First-principles data

compound; space group; case; functional; remark; result
(0001) α-quartz-type BeF2 surface; -; t_film = 10.6 Å; PBE+D3; -; calculated lowest direct band-gap energy E_dir 7.218 eV
(0001) NaMo3Se3 surface; P6_3/m; t_film = 11.2 Å; r²SCAN; doubtful: it includes the strain energy of another functional's geometry; surface energy per unit area 1.01 J m-2
HfZrTiN3; Imm2; (010) surface, 6.7 Å film; r2SCAN+rVV10; -; surface energy per unit area 1.81 J m-2
TaMoN2; P-3m1; -; optB88-vdW; -; "D(E) averaged from about 0.2 eV below to about 0.2 eV above EF 0.406 states/eV per atom; ⟨vF⟩ 5.934 10⁵ m/s"
SnPS3; R-3; 2D sheet, thickness of 2 layers; HSE06@PBE; -; calculated Eg 2.24 eV
HfTiO4; C2/m; (001) surface, 12.9 Å film; HSE06; -; E_vac − E_CBM 2.96 eV
ordered SnTe0.5Se0.5; P4/mmm; -; PET-MAD-S 1.6 (machine-learned potential); -; "shear modulus (VRH average) 22.55 GPa; E_VRH 57.54 GPa; enthalpy of mixing ΔH_mix from the Fm-3m end members SnTe and SnSe 32.62 meV per atom; Poisson's ratio νH in the Hill approximation 0.276; longitudinal wave velocity of the polycrystalline aggregate 3.450 km s⁻¹; S-wave velocity of the polycrystalline material 1.919 km s⁻¹"
Mn2FeSn; Ama2; -; MACE-MPA-0 (machine-learned potential); -; bulk modulus 82 GPa